LAK on r2SCAN geometries predicts that AlP (F-43m) with Zn on 3.12% of the Al sites (7.6×10²⁰ cm⁻³) (periodic array of neutral dopants, at the undoped r2SCAN lattice, no spin-orbit coupling) (remark: the same calculation in HSE06 missed its lab check) has a hole optical effective mass of 0.691 m0 and an ωp (unscreened) of 1.23 eV.
r2SCAN meta-GGA gives the Ge_La–O_i center in hexagonal La2O3 (charge -1, C1 but nearly Cs symmetry, local vibrational mode: the 4th highest of 5, mostly of atoms other than the defect's O) (remark: its lab check passed, but had no case like this; the structure may be metastable in r2SCAN; the structure changed as it relaxed) a ν_harm of 636 1/cm and a harmonic vibrational frequency with one ¹⁶O atom 2.88 Å from the defect's O replaced by ¹⁸O of 610 1/cm.
r2SCAN meta-GGA gives an In atom (bonded to 6 O; 3.72 Å from the defect) at an O vacancy holding one H (charge +1; as H on metal; the missing O was bonded to 1 In and 2 Ga; nearest metals Ga at 1.9 Å, Ga at 2.5 Å, In at 2.6 Å, In at 2.9 Å and Ga at 3.6 Å) in amorphous In-Ga oxide (In:Ga = 2:1) (remark: such values missed their lab check, which had only other elements; a learned potential made the glass) a quadrupole coupling constant C_Q of ¹¹⁵In of 165 MHz and an EFG tensor asymmetry of 0.63.
optB88-vdW on rev-vdW-DF2 geometries predicts that an ordered monolayer of the thiol C12H26S (R-SH → RS* + ½ H2, R = dodecyl) on bare θ-TaN(0001), Ta termination (remark: not checked against measurements; the uncoated surface has a lower, rebuilt form; a small difference, which magnifies errors) has a differential reaction energy per molecule from 3.84 to 4.48 molecules/nm² (negative = favorable) of -4.4 eV and a differential reaction energy per molecule from 4.48 to 5.38 molecules/nm² (negative = favorable) of -2.3 eV.
HSE06 (relaxed in HSE06) + transition-state theory with r2SCAN prefactors gives F at an interstitial site in amorphous In-Ga-Zn oxide (In:Ga:Zn = 2:1:2 at. ratio) (averaged over sites) (remark: a learned potential made the glass; not checked against measurements; a lower hop is often missed; one hop doesn't show how mobile it is) a log10 of the lowest-barrier hop rate per second, charge -1, F moving to another site, at 100 °C of 2.6, a log10 of the lowest-barrier hop rate per second, charge -1, F moving to another site, at 250 °C of 5.6 and a log10 of the lowest-barrier hop rate per second, charge -1, F moving to another site, at 400 °C of 7.3.
transition-state theory on r2SCAN+rVV10 gives the reaction Sn-O + NH3 → Sn-NH2 + H-O of one molecule with one Sn-O bond in ZnSnO3 (amorphous) (for cleavage of one typical Sn–O bond of length 2.06 Å, Sn center bound to 6 O, departing O bound to 2 Zn and 2 Sn, angles at O of 91°, 98° and 104° to the bond) (remark: not checked against measurements; a learned potential made the glass; other bonds change too; the search is unsure in glasses with a metal; includes the molecule's move from another atom, where it may react more easily; rough, as the saddle's unstable mode wasn't resolved; the attacked bond doesn't fully break; no tunnelling or back reaction) a log10 of the rate constant in s⁻¹ from the pre-reaction complex at 400 °C of 8.4 and a log10 of the rate constant in s⁻¹ from the pre-reaction complex at 900 °C of 10.5.
r2SCAN meta-GGA predicts that Hf at the Σ13 symmetric tilt grain boundary of fcc Cu with boundary plane (320) and tilt axis [001] (most stable site, solute coverage of 1 atom per 0.69 nm²) has a shortest Hf-Cu distance from the solute of 2.72 Å, a net atomic charge of the Hf solute (Bader) of 1.65 e and a Voronoi volume of the Hf solute of 14.7 Å³.
r2SCAN+rVV10 predicts that wurtzite GaN with Be on 16.7% of the cation sites and Si on 16.7% of the cation sites (stress-free, one quasi-random Ga32Be8Si8N48 cell) has a mean wurtzite u value of 0.3765.
dielectric-dependent r2SCAN hybrid on r2SCAN geometries gives Be on Ga's site at the As core of the perfect 60° dislocation in gallium arsenide (GaAs) [F-43m, no. 216] (Burgers vector 1/2⟨110⟩, line along ⟨110⟩, glide plane (111), core structure: glide set, with a 5/7 ring and a single period, one defect per 16.0 Å of line) (remark: the same calculation in r2SCAN missed its lab check in Si; includes the potential of a charged line, which depends on the cell) a dislocation binding energy of the defect with charge -1, positive if attractive of 0.06 eV.
DD-PBE0 on HSE06 geometries predicts that As on Si's site next to vanadium (V, which isn't a vacancy) on Si's site in 4H-SiC [P63mc] (4H polytype, charge 0, spin 1, on the hexagonal site of Si and the quasi-cubic site of Si, about Cs symmetry, nucleus: Si with 4 C at 1.85 to 1.90 Å, 3.02 Å from the atom with the most spin, mean of 2 alike) has a spin-up minus spin-down electron count in the atom's Voronoi cell of 0.010 electrons.
r2SCAN meta-GGA gives the Zr_Ga–O_i center in monoclinic Ga2O3 (defect charge -1, Ga site with CN = 6, host d(Ga–O) = 1.94–2.07 Å) a Bader charge of one O atom 1.0 Å from the defect center of -1.26 e, an average partial charge from Bader analysis of 2 oxygen atoms 1.9 Å away from the defect center of -1.30 e, an average partial charge from Bader analysis of 2 gallium atoms 2.3 Å away from the defect center of 1.95 e, a Bader charge of one O atom 2.4 Å from the defect center of -1.34 e, a Bader charge of one O atom 2.6 Å from the defect center of -1.32 e and a Bader charge of one O atom 2.8 Å from the defect center of -1.31 e.
rev-vdW-DF2 predicts that solid Os(C6H8)(C6H6) (C6H8 has SMILES C1=CCCC=C1) (molecular crystal, space group P212121, Z = 4 per primitive cell, hypothetical packing taken from the Ru analogue) (remark: this method missed its lab check on differences between like compounds; this functional's sublimation energies depend on the pseudopotentials) has a ΔH_subl at T = 298 K of 97.2 kJ mol⁻¹.
r2SCAN+rVV10 on rescaled r2SCAN geometries gives N trapped at a vacancy of W in WC [P-6m2] (remark: not checked against measurements) a log₁₀ cv for 50% N trapping at 100 °C (cv in vacancies per host atom) of -63.4, a log₁₀ cv for 50% N trapping at 400 °C (cv in vacancies per host atom) of -35.7 and a log₁₀ cv for 50% N trapping at 800 °C (cv in vacancies per host atom) of -22.8.
binary-encounter-Bethe (BEB) theory on Hartree-Fock orbitals with an ωB97M-V threshold gives gaseous Si(NHSiMe3) (name: (trimethylsilylamido)silicon) (remark: this method missed its lab check) a peak electron-impact total ionization cross section (TICS) of 17.8 Å².
HSE06 on r2SCAN geometries predicts that In2O3 (Ia-3) with Pb on 3.12% of the In sites (9.5×10²⁰ cm⁻³) (periodic array of neutral dopants, site beside 6 O, at the undoped r2SCAN lattice, site symmetry 2, no spin-orbit coupling) (remark: not checked against measurements; another form is close in energy, and other methods may prefer it; its carriers are neither clearly free nor bound) has a VBM shift upon doping, with host-core alignment of -0.016 eV, a spectral weight PKm(k) of the valence band edge state of 99 % and a Pb-projected weight of the valence-band edge of 0.4 %.
DD-r2SCAN gives Mn on Ge's site in rutile GeO2 [P42/mnm] (net spin 3 μB at charge 0 and 4 μB at charge -1) (remark: such values missed their lab check) an E(q = 0, Req of q = -1) − E(q = 0, Req of q = 0) of 1.16 eV, a Huang-Rhys parameter for charge state 0, from the relaxed geometry of charge state -1 of 16, a ħω_eff, charge state q = 0, along the 0/-1 configuration coordinate of 66 meV, an E(q = -1, Req of q = 0) − E(q = -1, Req of q = -1) of 1.25 eV, a Huang-Rhys parameter for charge state -1, from the relaxed geometry of charge state 0 of 17 and a ħω_eff, charge state q = -1, along the 0/-1 configuration coordinate of 67 meV.
r2SCAN meta-GGA gives Ga migration by the vacancy mechanism in MoN [Pnma] (on Mo's site, paired with a vacancy of Mo, axes b < c < a) (remark: not checked against measurements; the perfect host can distort, which makes this less sure; a structure wasn't relaxed in its final electronic state; activation energies built on it missed their lab check) an Em in the (100) plane of 3.08 eV, an Em (3D), upper bound of 3.49 eV and an energy of the highest solute–vacancy exchange transition state above the lowest-energy solute–vacancy pair of 1.06 eV.
HSE06 hybrid DFT gives the P_S defect in zinc blende ZnS (M_tot = 0 μ_B at q = +1, M_tot = 1 μ_B at q = 0) (remark: one vibration describes it poorly; from an extrapolated curve; such barriers missed their lab check, and real ones can be far lower) a classical thermal barrier for hole capture from the 1D configuration-coordinate model, starting charge state 0 of 0.18 eV.
r2SCAN+rVV10 predicts that V_O near the SiO2/Si0.75Ge0.25(001) interface, Si0.75Ge0.25 strained to Si (5.7 Å into the amorphous SiO2 from interface 1, total charge 0, reaction: Si-Si + NH3 → Si-NH2 + H-Si) (remark: one path at one site in one model; an end point may not be fully relaxed; may include a change elsewhere in the stack; not checked against measurements) has a barrier for the forward reaction of 1.20 eV, an activation energy of the reverse reaction of 2.21 eV and an energy of the final state relative to the initial state of -1.01 eV.
RPBE-D3//r2SCAN+rVV10 gives O2 adsorbed on amorphous Si3N4 with 4.3 F and 4.3 NH per nm² (coverage 0.86 per nm², intact) (remark: not checked against measurements; one small patch, and a learned potential made the glass; the surface is metastable, as it has a lower form; at best metastable, as a reacted form is lower in r2SCAN+rVV10) a binding energy to the surface (negative if bound) of -0.16 eV.
r2SCAN on r2SCAN+rVV10 geometries predicts that the reaction Si-Si + NH3 → Si-NH2 + H-Si of one molecule with one Si-Si bond in Si52N56H16 supercell representing Si-rich amorphous SiN:H with 13 at% H (reacting bond 2.43 Å long, chosen for a low transition-state energy, attacked atom Si bonded to 3 N and 1 Si, leaving atom Si bonded to 1 H, 2 N and 1 Si, angles 106°, 110° and 117° to the bond) (remark: barely checked against measurements; the glass is a bond-switching model; other bonds change too; probably about 0.2 eV too low, to judge by coupled cluster on molecules; the highest of 2 saddles; leaves out any barrier to the bond's final parting; a higher saddle may lie on the way) has an energy of the transition state with respect to the separated reactants (free molecule and glass) of 1.44 eV and an activation energy Ea from the lowest-energy pre-reaction state at the bond of 1.54 eV.
ωB97M-V/SMD//B3LYP-D4 with 12 explicit outer waters gives the conversion of [Ba(C2O4)(H2O)8] to [Ba(C2O4)(OH)(H2O)6]⁻ in water by H⁺ dissociation coupled with H2O elimination (ligand, in any protonation state: oxalate) (remark: this method missed its lab check; the method's mean absolute error on like measurements is 1.6 log units) a pKa (25 °C) of 15.7 and a standard reaction Gibbs energy at 25 °C of 89.9 kJ mol⁻¹.
r2SCAN+rVV10 predicts that a shorted Hf0.5Zr0.5O2 FeCAP (Pca21 phase, (001) orientation) with RuAl(110) on both sides (8 cation planes thick, ordered alloy, CsCl-type RuAl strained to fit the film, abrupt single-domain model, polarization counted from cubic fluorite, with 1 O added for each outermost cation at its top interface, polarized away from the top interface, planes counted from the interface that the polarization points away from) (remark: not checked against measurements; an electrode reconstructed) has a mean cation Bader charge q_Bader in cation plane 1 of 2.66 e, a mean cation Bader charge q_Bader in cation plane 2 of 2.67 e, a mean cation Bader charge q_Bader in cation plane 3 of 2.67 e, a mean cation Bader charge q_Bader in cation plane 4 of 2.67 e, a mean cation Bader charge q_Bader in cation plane 5 of 2.67 e and a mean cation Bader charge q_Bader in cation plane 6 of 2.67 e.
r2SCAN+rVV10 gives wurtzite GaN with As on 2.08% of the anion sites (stress-free, Ga48N47As cell) a mean bond length around As of 2.255 Å.